{"compound": "orthorhombic La3Zn2 intermetallic", "space_group": "#71", "method": "PBEsol", "ΔHf [eV per atom]": -0.16}
{"compound": "orthorhombic nickel palladium selenide (Ni2PdSe4)", "space_group": "#65", "method": "HSE06", "ΔHf [eV per atom]": -0.20}
{"compound": "Rb4I3BrF4", "space_group": "Amm2", "method": "PBEsol", "ΔHf [eV per atom]": -1.88}
{"compound": "trigonal lanthanum hafnium nickel germanide (LaHfNi2Ge2)", "space_group": "#164", "method": "r2SCAN", "ΔHf [eV per atom]": -0.80}
{"compound": "orthorhombic Y2Cu2Ga intermetallic", "space_group": "#65", "method": "LDA", "remark": "doubtful: it includes the strain energy of another functional's geometry", "ΔHf [eV per atom]": -0.40}
{"compound": "trigonal MgYAu2Zn2 intermetallic", "space_group": "#164", "method": "PET-OMat-S (machine-learned potential)", "ΔHf [eV per atom]": -0.59}
{"compound": "Sn2Ge3Si3", "space_group": "Cmm2", "method": "r2SCAN", "ΔHf [eV per atom]": 0.09}
{"compound": "rhombohedral calcium magnesium selenide (CaMgSe2)", "space_group": "#166", "method": "LDA", "ΔHf [eV per atom]": -1.68}
{"compound": "tetragonal Ru2Cu3 intermetallic", "space_group": "#139", "method": "rev-vdW-DF2", "ΔHf [eV per atom]": 0.30}
{"compound": "BaSrSn2Te4", "space_group": "P2/m", "method": "rev-vdW-DF2", "ΔHf [eV per atom]": -1.01}
{"compound": "tetragonal Cd2GeTe4", "space_group": "#82", "method": "r2SCAN", "ΔHf [eV per atom]": -0.34}
{"compound": "CsRbAuCl", "space_group": "F-43m", "method": "r2SCAN", "ΔHf [eV per atom]": -1.24}
{"compound": "orthorhombic barium radium selenide (BaRaSe2)", "space_group": "#59", "system": "superlattice, 2/2 stacking", "method": "PBEsol", "ΔHf [eV per atom]": -1.99}
{"compound": "trigonal strontium lanthanum iron oxide (Sr2LaFe3O9)", "space_group": "#164", "method": "vdW-DF-C09", "remark": "doubtful: it includes the strain energy of another functional's geometry", "ΔHf [eV per atom]": -2.62}
{"compound": "BaRhCu2", "space_group": "R-3m", "method": "HSE06", "ΔHf [eV per atom]": -0.13}
{"compound": "Pt3S8", "space_group": "R-3", "method": "vdW-DF2", "ΔHf [eV per atom]": -0.38}